rev-vdW-DF2//r2SCAN+rVV10 run on clean tungsten (110) surface, reaction MoCl4* → MoCl3* + Cl* (further dissociation; following MoCl5 → MoCl4* + Cl*; the grafted Mo is bonded to four W of the surface), slab model with a 1.13 nm² lateral cell (remark: not checked against measurements) finished: reaction energy (to the product, at the best site found) = -0.12 eV
rev-vdW-DF2//r2SCAN+rVV10 run on clean TiN (100) facet, reaction [C4H9S]* + MoOCl4 → Cl* + [C4H9S]MoOCl3* at a full inhibitor layer of butanethiol (bound by BuSH → C4H9S* + ½ H2; 5.6 per nm²), less one molecule per cell,, 1.78 nm² of surface per supercell (remark: not checked against measurements; other bonds change too; the reference layer relaxed to a lower form) finished: reaction energy (from the separated reactants to the separated products) = 0.40 eV
rev-vdW-DF2 run on the reaction SiN(CH3)2* → N(CH3)2* + Si* on Si-terminated PtSi(011) (axes b < a < c) (remark: not checked against measurements) finished: reaction energy (each species adsorbed separately) = -0.07 eV
rev-vdW-DF2//r2SCAN+rVV10 run on bare Ru(0001), reaction [C2H3O2]* + HfCl4 → Cl* + [C2H3O2]HfCl3* at a full inhibitor layer of acetic acid (bound by AcOH → C2H3O2* + ½ H2; 7.6 per nm²), less one molecule per cell,, 1.57 nm² cell (remark: not checked against measurements) finished: reaction energy (from the separated reactants to the adsorbed products) = -1.45 eV
optB88-vdW//rev-vdW-DF2 run on the reaction SiF2* → SiF* + F* on Mo(110) (remark: not checked against measurements) finished: reaction energy (each species adsorbed separately) = -0.45 eV
ωB97M-V//r2SCAN+rVV10 run on otherwise H-terminated 4H-SiC(0001), reaction CH3* → CH2* + H* (decomposition of an adsorbed fragment; the group's H moves to a surface Si atom that is two bonds from its site) at two neighbouring top atoms (Si-CH3 and bare Si), slab model with a 0.98 nm² lateral cell (remark: not checked against measurements) finished: reaction energy = 0.49 eV
rev-vdW-DF2 run on *AlH(CH3)2Br + *TiBr3 → *Al(CH3)2Br + *TiHBr3 on Al-terminated Al3Ti(110) (remark: this method puts whole depositions too far uphill; the program warned about an electronic state; an adsorbate has partly split) finished: reaction energy (each species adsorbed separately) = -0.24 eV
RPBE//rev-vdW-DF2 run on CH3C(ads) → CH3(ads) + C(ads) on mixed-terminated (Co/Si) CoSi(100) (remark: not checked against measurements; the surface itself rearranges) finished: reaction energy (each species adsorbed separately) = 1.08 eV
r2SCAN+rVV10//rev-vdW-DF2 run on PF3* → PF2* + F* on the Si-terminated (10-11) surface of hexagonal MoSi2 (remark: not checked against measurements; the surface itself rearranges) finished: reaction energy (each species adsorbed separately) = -0.83 eV
r2SCAN+rVV10//rev-vdW-DF2 run on the reaction Mo(N(CH3)2)2* → Mo(N(CH3)2)* + N(CH3)2* on Mo/N-terminated β-Mo2N(001) (remark: this method puts whole depositions too far uphill) finished: reaction energy (each species adsorbed separately) = 1.00 eV
ωB97M-V//r2SCAN+rVV10 run on amorphous Si3N4 film surface with NH2 and NH site densities of 4.3 and 4.3 nm⁻², respectively, reaction N-H* + Ru(dmbd)(CO)3 → N-Ru(CO)3(dmbd·H)* (Ru(dmbd)(CO)3 = tricarbonyl(2,3-dimethylbutadiene)ruthenium), 1.16 nm² of surface per supercell (remark: not checked against measurements; its edge-sharing tetrahedra may be unusually reactive; one patch of a glass that a learned potential made; the slab has a lower form) finished: reaction energy (from the separated reactants to the adsorbed products) = 0.65 eV
HSE06-D3(BJ)//r2SCAN+rVV10 run on methyl-terminated amorphous SiO2 with residual OH (2.8 Si-CH3 and 1.4 OH per nm²), a model of SiOCH, reaction O-[C3H9Si]* + RuCp2 → O-Ru(C5H5)* + [C3H9Si]C5H5 (RuCp2 = bis(cyclopentadienyl)ruthenium) at a full inhibitor layer of (dimethylamino)trimethylsilane (bound by SiMe3(NMe2) + H* → SiC3H9* + C2H7N; 0.7 per nm²), 1.45 nm² of surface per supercell (remark: not checked against measurements; one patch of a glass that a learned potential made; the slab may have a lower form) finished: reaction energy (from the separated reactants to the adsorbed products) = 2.73 eV, reaction energy (from the separated reactants to the separated products) = 3.53 eV
PBE0-D3(BJ) on r2SCAN+rVV10 geometries run on amorphous SiOCN (hydrogen content 11 at.%, cell composition Si40O40N18C10H14), reaction Si-O + H2 → Si-H + H-O of one molecule with one Si-O bond, scission of a representative 1.63 Å bond, with 3 O and 1 C around the attacked silicon and 2 Si subtending 160° at the leaving oxygen (remark: the same calculation in r2SCAN+rVV10 missed its lab check on reaction energies; the glass is a bond-switching model) finished: reaction energy (from the free gas and the empty glass, negative if favourable) = 2.05 eV
rev-vdW-DF2//r2SCAN+rVV10 run on aminated monoclinic HfO2 (001), bearing 3.8 bridging NH2 per nm² and 3.8 bridging OH per nm², etch step *Hf + *NH2 + HBr(g) → *Hf-Br + NH3(g) (HBr turning NH2 into NH3), periodic surface cell, 1.06 nm² in area (remark: not checked against measurements; the surface is metastable, as it has a lower form) finished: reaction energy (from the separated reactants to the separated products) = -0.26 eV, reaction energy (from the separated reactants to the separated products, at the best site found) = -0.47 eV, reaction energy (from the separated reactants to the adsorbed products, before desorption) = -1.31 eV
r2SCAN+rVV10//rev-vdW-DF2 run on *SiCl2CH3 → *SiClCH3 + *Cl on C54-TiSi2(111) (Si-terminated) (remark: not checked against measurements) finished: reaction energy (each species adsorbed separately) = 0.00 eV
rev-vdW-DF2 run on reaction Ni(iPr-amd)* → Ni(CH3CH(CH3)NC(CH3)NC(CH3)CH3)* + H* on Al/Ni-terminated NiAl(110), iPr-amd: N,N'-diisopropylacetamidinate (remark: this method puts whole depositions too far uphill) finished: reaction energy (each species adsorbed separately) = 0.49 eV
RPBE//rev-vdW-DF2 run on reaction Rh(hfac)(CO)2* + O* → Rh(hfac)(CO)* + CO2* on Rh(111), hfac: hexafluoroacetylacetonate (remark: this method puts whole depositions too far uphill) finished: reaction energy (each species adsorbed separately) = 0.23 eV
RPBE//rev-vdW-DF2 run on loss of iodine from SiIOC(CH3)(CHC(CH3)(O))* to form SiOC(CH3)(CHC(CH3)(O))* and I* on the RuSi(110) facet (CsCl-type, Ru/Si-terminated) (remark: not checked against measurements) finished: reaction energy (each species adsorbed separately) = -0.32 eV
optB88-vdW//rev-vdW-DF2 run on reaction SiHBr2* → SiBr2* + H* on Si-terminated ZrSi2(021) (axes c < a < b) (remark: not checked against measurements) finished: reaction energy (each species adsorbed separately) = -0.34 eV
rev-vdW-DF2 run on the reaction Ni(PF3)3* → Ni(PF3)2* + PF3* on Si-terminated NiSi2(111) (remark: this method puts whole depositions too far uphill) finished: reaction energy (each species adsorbed separately) = -0.01 eV
rev-vdW-DF2 run on the reaction Al(CH3)3* + TiBr4* → Al(CH3)3Br* + TiBr3* on Al-terminated γ-TiAl(110) (remark: this method puts whole depositions too far uphill) finished: reaction energy (each species adsorbed separately) = 0.55 eV
rev-vdW-DF2//r2SCAN+rVV10 run on otherwise H-saturated Si(001)(2×1), reaction Ge2H6(g) → GeH3* + GeH3* (dissociative adsorption; GeH3 goes to the Si atom and GeH3 to the Ge atom) at the two atoms of one dimer (bare Si and bare Ge), slab model with a 2.36 nm² lateral cell (remark: not checked against measurements; other bonds change too; the product isn't quite the equation's) finished: reaction energy (from the separated reactants to the product) = -1.02 eV
RPBE//rev-vdW-DF2 run on breakdown of Ir(CH2CHCH2)(CO)3 already adsorbed on iridium (111) into Ir(CO)3* and CH2CHCH2* (remark: this method puts whole depositions too far uphill; a bond is so stretched that an adsorbate may be little more than its pieces; a ligand is bound by another atom than usual) finished: reaction energy (each species adsorbed separately) = -0.68 eV
rev-vdW-DF2 on r2SCAN+rVV10 geometries run on MgAl2O4 in the amorphous state, reaction Mg-O + H2O → Mg-OH + H-O of one molecule with one Mg-O bond, mean value for 3 representative bonds (remark: the same calculation in r2SCAN+rVV10 missed its lab check on reaction energies; a learned potential made the glass; the search is unsure in glasses with a metal; at some sites the attacked bond doesn't fully break) finished: reaction energy (from the free gas and the empty glass, negative if favourable) = 0.92 eV